antifluorite Mg₂Ge (Fm3̄m) by r2SCAN => strongest Raman line 262 cm-1, strongest Raman line percent of area 100, strongest Raman line efficiency 130 ×10⁻⁹ per cm per sr, total Raman efficiency 130 ×10⁻⁹ per cm per sr, mean electronic permittivity 13.03; vs expt.: electronic permittivity 13.9